First-principles data

formula; symmetry; system; theory; remark; substitution energy [eV]
ilmenite-type CuVO3; R-3, No. 148; In_Cu, sublattice concentration 1/8; GGA-PBEsol; -; -0.58
Sr2Ag3ZnAl4; C222, No. 21; Mg_Ag (4-fold site), sublattice concentration 1/9; WC; doubtful: it includes the strain energy of another functional's geometry; 0.45
Bi2Ge3O9; P63/m, No. 176; Ir_Ge, sublattice concentration 1/6; r2SCAN meta-GGA; doubtful: two programs disagree under PBEsol; 5.02
CuSn2Sb3; Cc, No. 9; Pb_Sn (site 2 of 2), sublattice concentration 1/12; DFT-LDA; doubtful: it includes the strain energy of another functional's geometry; 0.36
NdNi2P2; I4/mmm, No. 139; Ca_Nd, sublattice concentration 1/5; GGA-PBEsol; doubtful; 0.70
PtNiCuAl; Pmmm, No. 47; Mn_Ni, sublattice concentration 1/8; SevenNet-0 (machine-learned potential); -; 0.59
MgLa2MnO6; R-3; Li substituting for Mg, 1 in 4; SOGGA; doubtful: it includes the strain energy of another functional's geometry; 2.57
Rb2VMnF6; Fm-3m; Ti substituting for V, 1 in 4; N12; -; -0.81
BaUO4; Pbcm, No. 57; Pb_Ba, sublattice concentration 1/4; SCAN+rVV10; -; 4.95
Na2TlInS4; P2/m; Zn substituting for Tl, 1 in 4; HSE06 hybrid DFT; -; 0.29
wolframite-type ScNbO4; P2/c, No. 13; S_O (next to 1 Nb and 2 Sc), sublattice concentration 1/16; r2SCAN meta-GGA; -; 4.44
CaAsSe3; P1, No. 1; I_Se (site 4 of 6), sublattice concentration 1/18; HSE06 hybrid DFT; doubtful: the cell, or its vacuum, may be too small for this result; 0.51